DFT results

GAM run on V5B2Ge (space group Fmmm, no. 69) finished: average DOS within approximately ±0.4 eV of the Fermi level = 0.457 states/eV per atom
r²SCAN-L run on Mg9InGa2 (space group P4/mmm, no. 123), germanium-on-gallium substitution, 1 in 8 (remark: doubtful: it includes the strain energy of another functional's geometry) finished: substitution energy E_sub = 0.0 eV
DFT (PBEsol) run on TiNbZn4 (space group F-43m, no. 216), neutral titanium on the zinc site, 24-atom cell finished: average DOS within approximately ±0.4 eV of the Fermi level = 0.934 states/eV per atom
hybrid DFT (HSE06) run on CaAgCu4 (space group I-4m2, no. 119) finished: calculated electronic band gap = 0.0 eV
DFT (r2SCAN) run on ThCr2Si2-type NpCo2Si2, aluminum-on-cobalt substitution, 25% Al (remark: not the ground state) finished: average DOS within approximately ±0.4 eV of the Fermi level = 0.745 states/eV per atom, spin polarization near E_F = 34.12 %, net spin magnetic moment per cell = 8.362 μB, highest spin magnetic moment among all atomic sites = 3.618 μB
PET-OMat-S (machine-learned potential) run on K2LiGaAs2 (space group Cmce, no. 64), cadmium-on-gallium substitution, 1 in 4 finished: substitution energy E_sub = 0.6 eV
hybrid DFT (HSE06) run on WTi2VC4(11-20) surface (space group R3m, no. 160), 4.5 Å film finished: work function = 4.3 eV
DFT (PBEsol) run on SnSi3C2Ge2(11-20) surface (space group P3m1, no. 156), 7.2 Å film finished: ionisation energy = 4.8 eV
r²SCAN+D3(BJ) run on VMo2TaS8 (space group Pmm2, no. 25), neutral missing molybdenum atom (site 1 of 2), 24-atom cell finished: average DOS within approximately ±0.4 eV of the Fermi level = 0.445 states/eV per atom, spin polarization near E_F = 6.53 %, net spin magnetic moment per cell = 0.546 μB, highest spin magnetic moment among all atomic sites = 0.438 μB
PET-OMAD-S (machine-learned potential) run on Ta4WTiC6 (space group P3m1, no. 156), niobium-on-tantalum substitution (site 2 of 4), 1 in 16 finished: substitution energy E_sub = 0.0 eV
DFT (PBEsol) run on VWMoRu (space group F-43m, no. 216), hafnium-on-vanadium substitution, 1 in 8 finished: average DOS within approximately ±0.4 eV of the Fermi level = 0.947 states/eV per atom
DFT (r2SCAN) run on La2ScGe2, (100) thin film, about 8 Å thick (on the ordered crystal's own axes), with Y for the outermost La finished: average DOS within approximately ±0.2 eV of the Fermi level = 1.162 states/eV per atom
DFT (PBEsol) run on CuHg2InSe4 (space group Cm) (remark: without LO-TO splitting) finished: highest Γ-point phonon frequency = 200 cm⁻¹
HISS+SOC run on TaNb2W3(110) surface (space group P4/mmm, no. 123), 4.5 Å film (remark: doubtful: it includes the strain energy of another functional's geometry) finished: γ_surf = 3.3 J/m^2
DFT (r2SCAN) run on TaSn4S6Se4 (space group P3m1), Sb substituting for Sn (site 2 of 4), 1 in 12 finished: average DOS within approximately ±0.4 eV of the Fermi level = 0.203 states/eV per atom
HSE06+D3(BJ) run on In5GaTeSe5 (space group P3m1, no. 156), neutral missing indium atom (site 1 of 5), 36-atom cell finished: calculated maximum bandgap in the neighbourhood of the Fermi energy = 0.319 eV, calculated electronic gap between occupied and empty levels = 0.000 eV
DFT (PBEsol) run on tetragonal VIr(101) surface, 13.1 Å film finished: γ_surf = 2.5 J/m^2
DFT (PBEsol) run on Ta2Re2W3 (space group Cm) finished: calculated electronic band gap = 0.0 eV
hybrid DFT (HSE06) run on MgLa2MnO6(11-20) surface (space group R-3, no. 148), 8.2 Å film finished: average nearest-neighbour interatomic distance = 1.968 Å, height difference between the highest and lowest nuclei in the film = 7.463 Å, min. internuclear distance = 1.771 Å
r²SCAN+rVV10 run on Cd6S2SeTe3 (space group P3m1, no. 156), neutral missing cadmium atom (site 6 of 6), 36-atom cell (remark: doubtful: the moment doesn't fit the electron count, so bands are partly filled on this k-mesh) finished: net spin magnetic moment per cell = 0.667 μB, highest spin magnetic moment among all atomic sites = 0.055 μB
DFT (PBEsol) run on antiperovskite MgCo3C (space group Pm-3m, no. 221), lead-on-magnesium substitution, 1 in 8 finished: spin polarization near E_F = -20.07 %, highest spin magnetic moment among all atomic sites = 0.316 μB
DFT (PBEsol) run on Ti3Se4(010) surface (space group C2/m, no. 12), 3.5 Å film finished: work function = 4.6 eV
DFT (LDA) run on Au7Ag5 (space group C2/m, no. 12) (remark: doubtful) finished: average DOS within approximately ±0.4 eV of the Fermi level = 0.250 states/eV per atom
DFT (r2SCAN) run on ZrTiSe3Te (space group P3m1, no. 156), neutral tellurium on the titanium site, 54-atom cell finished: average DOS within approximately ±0.4 eV of the Fermi level = 0.248 states/eV per atom
DFT (PBEsol) run on BeHg2Te3(100) surface (space group Cmc2_1, no. 36), 19.6 Å film finished: γ_surf = 0.2 J/m^2
DFT (r2SCAN) run on LuCuSi (space group P63/mmc), (11-20) surface, 6.1 Å film finished: γ_surf = 1.9 J/m^2
optB86b-vdW run on YRuSi(100) surface (space group P4/nmm, no. 129), 18.7 Å film finished: average DOS within approximately ±0.2 eV of the Fermi level = 0.762 states/eV per atom
hybrid DFT (HSE06) run on InGaS3 (space group Cc, no. 9) (remark: doubtful: the cell and its end members may not have kept one structure) finished: mixing energy relative to Ga2S3 and In2S3 in the Cc structure = 9.605 meV/atom
DFT (r2SCAN) run on MgHgSi2As4 (space group I-4, no. 82), selenium-on-arsenic substitution, 1 in 20 finished: a-axis lattice constant = 5.922 Å, cell length c = 10.90 Å, average bond length at the dopant site (4 nearest neighbors) = 2.631 Å, relative change in mean atomic volume = 0.875 %
HSE03 run on PbRuTeO6(11-20) surface (space group P312, no. 149), 10.5 Å film finished: electron affinity = 5.3 eV
PET-OMat-S (machine-learned potential) run on MnO2 (space group I4/m), (110) surface, 6.9 Å film (remark: not the ground state) finished: γ_surf = 0.7 J/m^2
PET-OMat-S (machine-learned potential) run on TiTaIr2 (space group P4/mmm) finished: lowest Γ-point phonon frequency excluding acoustic modes (imaginary reported as negative) = 79.83 cm⁻¹